* thermally activated ALD of Ir on the (211) face of iridium by dosing Ir(MeCp)(1,3-cyclohexadiene), then O2 and finally H2 in each cycle, doses: 10 Pa for 2 s then 100 Pa for 10 s then 100 Pa for 10 s, with 5 s purges, chd: 1,3-cyclohexadiene: a mean-field microkinetic model on r2SCAN+rVV10//rev-vdW-DF2 (worse than guessing on published processes) (remark: this model missed its lab check; every site acts as a step edge in the model; the precursor already loosens a ligand as it lands; the model has no sink for the precursor's carbon, so any that stays limits growth; no growth of Ir; that may be false, as this functional puts deposition too far uphill; not yet steady; a gap in growth may be false, as a full layer can jam in the model) net Ir growth per cycle (200 °C) 0.13 atoms/nm²